AlYF$_6$ [Fm$\bar{3}$m]; GGA-PBEsol (remark: doubtful); hole effective mass (harmonic mean over directions) 3.779 m_e